DFT results

At the PET-MAD-S 1.6 (machine-learned potential) level, Pb4MgSe4S (No. 79) shows a shear modulus (Hill average) of 23.34 GPa, a Young's modulus (Hill average) of 60.08 GPa, an elastic constant C11 of 100.6 GPa, an elastic constant C12 of 30.82 GPa, an elastic constant C13 of 16.47 GPa and an elastic constant C33 of 96.10 GPa.

According to r2SCAN+D3(BJ), a neutral S vacancy (V_S) (site 1 of 3) in ordered SnS0.75Se0.5Te0.75 (No. 156) (cell size N_atoms = 36) has a density of states within about 0.4 eV of the Fermi level of 0.223 states/eV per atom.

According to MS1, a Cd atom occupying an Ag lattice site (Cd_Ag) in Pd5AgSi (No. 123) (1 of 4 replaced) (remark: doubtful: it includes the strain energy of another functional's geometry) has a substitution energy of -0.92 eV.

According to r2SCAN+rVV10, a Cd atom occupying an Ag lattice site (Cd_Ag) in W4Ag (No. 87) (1 of 5 replaced) has a substitution energy of -0.34 eV.

At the DFT-r2SCAN level, a sheet of ScOBr shows an ionization potential of 7.64 eV.

According to HISS, HfRuFeGa(110) (No. 216) (8.6 Å thick) has a calculated band gap of 0.00 eV.

At the MS0 level, Al substituting for C (site 1 of 2) in graphite (C) (P63/mmc) (1 in 48) (remark: doubtful: it includes the strain energy of another functional's geometry) shows a substitution energy of 7.34 eV.

At the DFT-HSE06 level, an In atom occupying an Ag lattice site (In_Ag) (14-fold site) in Ca2ScAg3 (No. 123) (1 of 12 replaced) shows a density of states within about 0.4 eV of the Fermi level of 0.597 states/eV per atom.

According to DFT-r2SCAN, Pb3CdSSe3 (No. 1) has a lattice constant a of 4.254 Å, a lattice constant b of 7.334 Å and a lattice constant c of 7.385 Å.

According to DFT-PBEsol, ordered Sr2Sn0.5Si0.5O4 (No. 22) has a shear modulus (Hill average) of 28.74 GPa, a Young's modulus (Hill average) of 77.21 GPa, a highest zone-centre vibration of the computed cell of 847.5 cm⁻¹, an energy of mixing from Sr2SiO4 and Sr2SnO4 in the Fddd structure of 22.40 meV/atom, a Poisson's ratio (Hill average) of 0.344 and a longitudinal speed of sound in a polycrystal of 5.145 km/s.

According to MS-B86bl, Sc2Ru3In(100) (No. 65) (4.4 Å thick) (remark: doubtful: it includes the strain energy of another functional's geometry) has a surface energy of 1.85 J/m².

At the r2SCAN+D3(BJ) level, an As atom occupying a Ge lattice site (As_Ge) in PdPtGe (No. 186) (1 of 12 replaced) (remark: doubtful: it includes the strain energy of another functional's geometry) shows a substitution energy of 0.46 eV.

According to DFT-r2SCAN, a Cr atom occupying a Se lattice site (Cr_Se) in EuSeO3Cl (No. 62) (1 of 4 replaced) (remark: doubtful: the run may have ended in a false, metastable or unconverged electronic or spin state) has a substitution energy of -2.95 eV.

At the DFT-PBEsol level, V4Mo5(110) (No. 139) (12.9 Å thick) shows a work function of 4.69 eV.

At the DFT-r2SCAN level, WVO4 (Pmn21) shows a volume of 10.6 Å³ per atom.

According to DFT-PBEsol, Hf3Co2Au3(10-10) (No. 189) (12.0 Å thick) has a surface energy of 2.46 J/m².

According to MACE-MPA-0 (machine-learned potential), Y6Sc6ON11 (C2) (middle pair) (remark: doubtful: the cells may differ in a second way, such as a distortion that only some of them made, so their differences needn't come from the stated change) has an interaction energy of the pair (negative for attraction) of 0.248 eV.

According to DFT-HSE06, a (101) film of Ca3La4 (approx. thickness: 11 Å, orientation: {771} (parent cubic basis)) has a calculated band gap of 0.00 eV.

According to DFT-HSE06, TiVO4(001) (No. 12) (18.5 Å thick) has a calculated band gap of 2.09 eV.

According to DD-r2SCANH, Pb3O4 (Pbam) has a calculated widest gap near the Fermi level of 2.307 eV and a calculated gap between filled and empty levels of 2.307 eV. Experimentally, Pb3O4 (red lead, P42/mbc) has a band gap of 2.25 eV.

At the DFT (LDA) level, Cs3K2NaP3H3 (No. 146) shows a calculated band gap of 0.80 eV.

At the MGGAC level, a neutral Pd vacancy (V_Pd) (next to 2 Mg, 8 Pd and 2 Pt) in Mg2Pt3Pd8 (No. 2) (cell size N_atoms = 26) shows a density of states within about 0.4 eV of the Fermi level of 0.953 states/eV per atom.

At the MACE-MPA-0+D3(BJ) (machine-learned potential) level, Mg2HgO3 (No. 12) shows a shear modulus (Hill average) of 44.22 GPa, a Young's modulus (Hill average) of 119.2 GPa, a highest zone-centre vibration of the computed cell of 550.7 cm⁻¹, a Poisson's ratio (Hill average) of 0.347, a longitudinal speed of sound in a polycrystal of 5.081 km/s and a transverse speed of sound in a polycrystal of 2.456 km/s.

At the DFT (LDA) level, Cu2GeS3(110) (No. 36) (11.1 Å thick) shows an ionization potential of 5.42 eV.